ordered BaSe₁.₅S₀.₅ in P1 by MACE-MPA-0 (machine-learned potential) -> bulk modulus 31 GPa
ordered Zr₀.₅Ti₁.₅AgCu in I4mm by DFT (PBEsol) -> bulk modulus 134 GPa
strontium platinum silver germanide (SrPtAgGe₂) in I4̄m2 by DFT (PBEsol) -> bulk modulus 86 GPa
In6NP2As3 in P3m1 by DFT (PBEsol) -> bulk modulus 64 GPa
ordered Mg₀.₂Hg₀.₄Zn₀.₄S in I4̄m2 by DFT (PBEsol) -> bulk modulus 66 GPa
La3NOS2 in C2/m by SevenNet-l3i5+D3(BJ) (machine-learned potential) -> bulk modulus 62 GPa
W₃Mn intermetallic in Fm3̄m by SevenNet-l3i5 (machine-learned potential) -> bulk modulus 257 GPa
sodium potassium zirconium selenide (NaK₃ZrSe₄) in P4̄3m by PET-OMat-S+D3(BJ) (machine-learned potential) -> bulk modulus 12 GPa
TiTa₂W₃ intermetallic in P4/mmm by DFT (PBEsol) -> bulk modulus 239 GPa
NbTiSiC in P6₃mc by DFT (PBEsol) -> bulk modulus 199 GPa
barium gold indium sulfide (BaAu₂InS₄) in I222 by PET-OMat-S (machine-learned potential) -> bulk modulus 32 GPa
cadmium mercury zinc selenide (CdHgZnSe₃) in Cc by Stillinger-Weber (force field) -> bulk modulus 56 GPa
Ga₂InNAs₂ in Imm2 by hybrid DFT (HSE06) -> bulk modulus 88 GPa
Ba₂PdCu intermetallic in Amm2 by MACE-MPA-0 (machine-learned potential) -> bulk modulus 20 GPa
Sn3SeS5 in R3 by rVV10 -> bulk modulus 36 GPa
Sc3Pb in P63/mmc by DFT (PBEsol) -> bulk modulus 68 GPa
ordered In₀.₆₂₅Al₀.₃₇₅Sb in R3m by PET-MAD-S 1.6 (machine-learned potential) -> bulk modulus 46 GPa
ordered In₀.₈Al₀.₂N in I4̄m2 by DFT (PBEsol) -> bulk modulus 147 GPa
lanthanum titanium bismuth oxide (LaTiBiO₆) in P312 by DFT (PBEsol) -> bulk modulus 129 GPa
Ba₃SiO in Imma by DFT (r2SCAN) -> bulk modulus 42 GPa
Mg2SnSiO6 in R3 by vdW-DF2 -> bulk modulus 147 GPa
V₂Cu₃ intermetallic in I4/mmm by DFT (PBEsol) -> bulk modulus 182 GPa
ordered Ba₀.₅Sr₀.₅Au in P4/mmm by DFT (PBEsol) -> bulk modulus 42 GPa
PdAl intermetallic in P2₁3 by DFT (PBEsol) -> bulk modulus 167 GPa
strontium silver gallium nitride (SrAgGaN) in P4/nmm by DFT (PBEsol) -> bulk modulus 80 GPa
lanthanum gold antimonide (LaAu₄Sb) in F4̄3m by DFT (r2SCAN) -> bulk modulus 107 GPa
V₆Mo₃TiCr₂ intermetallic in Immm by PET-OMat-S (machine-learned potential) -> bulk modulus 195 GPa
titanium tungsten nitride (TiWN₂) in Pmm2 by DFT (r2SCAN) -> bulk modulus 348 GPa
Mg3Sc3Zn2Al in P-62m by HSEsol -> bulk modulus 65 GPa
HfZr₅AuSn intermetallic in Pmm2 by DFT (PBEsol) -> bulk modulus 122 GPa
CrCu₃ intermetallic in Pm3̄m by hybrid DFT (HSE06) (remark: not the ground state) -> bulk modulus 107 GPa
K2CaCdBiSb in I212121 by PET-MAD-S 1.6 (machine-learned potential) -> bulk modulus 20 GPa